First-principles data

formula  case  theory  remark  energetically favoured charge state with EF at the top of the Si₀.₅Ge₀.₅ valence band [e]  thermodynamically stable charge state at EF = E_CBM in Si₀.₅Ge₀.₅ [e]
H_i near the SiO₂/Si₀.₅Ge₀.₅(001) interface, Si₀.₅Ge₀.₅ strained to Si  site in a-SiO₂ at 1.1 Å from interface no. 2, bound to 1 O in the +1 state and to 1 Si in the -1 state  DFT (r2SCAN)  one site in one model; shallow levels aren't counted; its rebonding leaves an atom further out short of a bond  0.00  -1